DFT results

Within r²SCAN, Ca₄In₃Zn in P4/mmm is found to have a mean atoms-in-molecules (AIM) basin volume for Ca of 15.6 Å^3, a mean atoms-in-molecules (AIM) basin volume for Zn of 34.4 Å^3 and a mean atoms-in-molecules (AIM) basin volume for In of 40.6 Å^3.
Within r2SCAN+rVV10, IOPm in P4/nmm is found to have a mean atoms-in-molecules (AIM) basin volume for Pm of 17.4 Å^3, a mean atoms-in-molecules (AIM) basin volume for O of 13.0 Å^3 and a mean atoms-in-molecules (AIM) basin volume for I of 44.5 Å^3.
Within r2SCAN+rVV10, C10H6N2O4 in P-1 is found to have a mean atoms-in-molecules (AIM) basin volume for C of 10.0 Å^3, a mean atoms-in-molecules (AIM) basin volume for H of 5.9 Å^3, a mean atoms-in-molecules (AIM) basin volume for O of 15.9 Å^3 and a mean atoms-in-molecules (AIM) basin volume for N of 7.1 Å^3.
AlGaPd in F4̄3m was studied in r²SCAN, where its mean atoms-in-molecules (AIM) basin volume for Pd equals 26.4 Å^3, its mean atoms-in-molecules (AIM) basin volume for Ga equals 16.4 Å^3 and its mean atoms-in-molecules (AIM) basin volume for Al equals 8.6 Å^3.
Ir₂Mg₃Mn in Fd3̄m was studied in r²SCAN, where its mean atoms-in-molecules (AIM) basin volume for Mg equals 7.1 Å^3, its mean atoms-in-molecules (AIM) basin volume for Mn equals 11.4 Å^3 and its mean atoms-in-molecules (AIM) basin volume for Ir equals 34.5 Å^3.
Within r2SCAN+U+rVV10, C₁₂H₁₈MnO₁₄S₂ in P1̄ is found to have a mean atoms-in-molecules (AIM) basin volume for Mn of 10.1 Å^3, a mean atoms-in-molecules (AIM) basin volume for H of 2.6 Å^3, a mean atoms-in-molecules (AIM) basin volume for C of 8.8 Å^3, a mean atoms-in-molecules (AIM) basin volume for O of 16.7 Å^3 and a mean atoms-in-molecules (AIM) basin volume for S of 23.3 Å^3.
Ga₂Se₂Te in I4₁md was studied in r2SCAN+rVV10, where its mean atoms-in-molecules (AIM) basin volume for Ga equals 15.3 Å^3, its mean atoms-in-molecules (AIM) basin volume for Te equals 47.0 Å^3 and its mean atoms-in-molecules (AIM) basin volume for Se equals 31.9 Å^3.
GeS₂Sn in Pmn2₁ was studied in r2SCAN+rVV10, where its mean atoms-in-molecules (AIM) basin volume for Sn equals 21.9 Å^3, its mean atoms-in-molecules (AIM) basin volume for Ge equals 18.7 Å^3 and its mean atoms-in-molecules (AIM) basin volume for S equals 25.1 Å^3.
Within r2SCAN+rVV10, SrAs3 in C2/m is found to have a mean atoms-in-molecules (AIM) basin volume for Sr of 19.7 Å^3 and a mean atoms-in-molecules (AIM) basin volume for As of 27.1 Å^3.
AuY₅ in C2/m was studied in r²SCAN, where its mean atoms-in-molecules (AIM) basin volume for Y equals 27.5 Å^3 and its mean atoms-in-molecules (AIM) basin volume for Au equals 37.4 Å^3.
Within r²SCAN, BaFeN2 in C2/c is found to have a mean atoms-in-molecules (AIM) basin volume for Ba of 24.5 Å^3, a mean atoms-in-molecules (AIM) basin volume for Fe of 9.4 Å^3 and a mean atoms-in-molecules (AIM) basin volume for N of 15.7 Å^3.
BaPd₃Te₂ in C2/m was studied in r²SCAN, where its mean atoms-in-molecules (AIM) basin volume for Ba equals 27.4 Å^3, its mean atoms-in-molecules (AIM) basin volume for Pd equals 19.8 Å^3 and its mean atoms-in-molecules (AIM) basin volume for Te equals 29.9 Å^3.
Within r²SCAN, AsCa₅Ni₂ in I4/mcm is found to have a mean atoms-in-molecules (AIM) basin volume for Ca of 16.6 Å^3, a mean atoms-in-molecules (AIM) basin volume for Ni of 35.6 Å^3 and a mean atoms-in-molecules (AIM) basin volume for As of 47.2 Å^3.
Ba2HgBiP in P21/m was studied in r2SCAN+rVV10, where its mean atoms-in-molecules (AIM) basin volume for Ba equals 30.6 Å^3, its mean atoms-in-molecules (AIM) basin volume for Hg equals 32.2 Å^3, its mean atoms-in-molecules (AIM) basin volume for Bi equals 51.6 Å^3 and its mean atoms-in-molecules (AIM) basin volume for P equals 35.7 Å^3.
Within r²SCAN, GaLaRu in P4/nmm is found to have a mean atoms-in-molecules (AIM) basin volume for La of 25.9 Å^3, a mean atoms-in-molecules (AIM) basin volume for Ru of 20.2 Å^3 and a mean atoms-in-molecules (AIM) basin volume for Ga of 22.8 Å^3.
Within r²SCAN, NiTaZn in Pmma is found to have a mean atoms-in-molecules (AIM) basin volume for Ta of 14.6 Å^3, a mean atoms-in-molecules (AIM) basin volume for Ni of 12.9 Å^3 and a mean atoms-in-molecules (AIM) basin volume for Zn of 14.2 Å^3.
Within r2SCAN+rVV10, Br₅CNd₃ in P1̄ is found to have a mean atoms-in-molecules (AIM) basin volume for Nd of 20.6 Å^3, a mean atoms-in-molecules (AIM) basin volume for C of 15.3 Å^3 and a mean atoms-in-molecules (AIM) basin volume for Br of 38.3 Å^3.
Within r²SCAN, Mg2InSn2 in P4/mbm is found to have a mean atoms-in-molecules (AIM) basin volume for Mg of 7.7 Å^3, a mean atoms-in-molecules (AIM) basin volume for In of 28.9 Å^3 and a mean atoms-in-molecules (AIM) basin volume for Sn of 40.0 Å^3.
Within r2SCAN+rVV10, Cs₂PdSb₂ in Cmcm is found to have a mean atoms-in-molecules (AIM) basin volume for Cs of 40.0 Å^3, a mean atoms-in-molecules (AIM) basin volume for Pd of 24.2 Å^3 and a mean atoms-in-molecules (AIM) basin volume for Sb of 43.9 Å^3.
Within r2SCAN+U, Ca₃MnO₆Zn in R3̄c is found to have a mean atoms-in-molecules (AIM) basin volume for Ca of 11.3 Å^3, a mean atoms-in-molecules (AIM) basin volume for Zn of 10.0 Å^3, a mean atoms-in-molecules (AIM) basin volume for Mn of 6.4 Å^3 and a mean atoms-in-molecules (AIM) basin volume for O of 12.8 Å^3.
BaBO2(OH) in P21/c was studied in r²SCAN, where its mean atoms-in-molecules (AIM) basin volume for Ba equals 25.5 Å^3, its mean atoms-in-molecules (AIM) basin volume for H equals 1.5 Å^3, its mean atoms-in-molecules (AIM) basin volume for B equals 1.8 Å^3 and its mean atoms-in-molecules (AIM) basin volume for O equals 17.8 Å^3.
Sr5Ca3Mn5Ti3O24 in P1 was studied in r2SCAN+U, where its mean atoms-in-molecules (AIM) basin volume for Sr equals 14.7 Å^3, its mean atoms-in-molecules (AIM) basin volume for Ca equals 11.5 Å^3, its mean atoms-in-molecules (AIM) basin volume for Mn equals 6.6 Å^3, its mean atoms-in-molecules (AIM) basin volume for Ti equals 6.6 Å^3 and its mean atoms-in-molecules (AIM) basin volume for O equals 11.8 Å^3.
Within r²SCAN, GaNbRhRu in I4̄m2 is found to have a mean atoms-in-molecules (AIM) basin volume for Nb of 12.4 Å^3, a mean atoms-in-molecules (AIM) basin volume for Ru of 17.2 Å^3, a mean atoms-in-molecules (AIM) basin volume for Rh of 17.0 Å^3 and a mean atoms-in-molecules (AIM) basin volume for Ga of 12.3 Å^3.
AlNa₃Sb₄Sr₃ in P6₃mc was studied in r2SCAN+rVV10, where its mean atoms-in-molecules (AIM) basin volume for Na equals 11.7 Å^3, its mean atoms-in-molecules (AIM) basin volume for Sr equals 21.6 Å^3, its mean atoms-in-molecules (AIM) basin volume for Al equals 10.4 Å^3 and its mean atoms-in-molecules (AIM) basin volume for Sb equals 60.3 Å^3.